Q: What does rev-vdW-DF2 give for the reaction AlHF2* → AlF2* + H* on Ru(0001) (remark: this method puts whole depositions too far uphill)?
A: The reaction energy (each species adsorbed separately) is -0.01 eV.

Q: What does r²SCAN+rVV10 give for the reaction C4H7O* → C3H7* + CO* at a full inhibitor layer of butanoic acid (bound by nPrCOOH → C4H7O* + O* + ½ H2; 3.9 per nm²) on bare Mo(110) (1.54 nm² cell) (remark: this method missed its lab check on layers' densities and losses; the products may lie far above their lowest places)?
A: The reaction energy (to the adsorbed products) is 1.34 eV.